compound	space group	system	functional	remark	result	experimental value
CdAlGaS4	No. 3	Hg_Cd (site 2 of 2), substitution level 1/4	PBE	-	substitution energy 1.04 eV	-
CaCdBr4	No. 10	isolated sheet, 1-layer	r2SCAN+D3(BJ)-ATM	-	electron affinity 3.72 eV	-
Hg2SeTe	No. 156	-	PBE	-	energy of formation -0.16 eV/atom	-
BaSr3O2I4	Cm	-	PBE+D3	doubtful: it includes the strain energy of another functional's geometry	energy of mixing from Sr2OI2 and Ba2OI2 in the Ibam structure 2.705 meV/atom	-
ZrSnSe4	No. 74	-	RPBE	-	density of states within about 0.4 eV of the Fermi level 0.278 states/eV per atom	-
RbKBrI	No. 123	neutral V_I, 32-atom host supercell, chemical potentials taken from the elemental phases	SCAN	doubtful: it includes the strain energy of another functional's geometry	defect formation energy 3.98 eV	-
V	Im-3m	(110) surface, 6.4 Å film	PBE	-	work function 4.81 eV	V (Im-3m): work function = 4.11 eV (mean of literature values)
Na3OCl	No. 221	S_Cl, substitution level 1/8	MACE-MPA-0 (machine-learned potential)	-	substitution energy 1.10 eV	-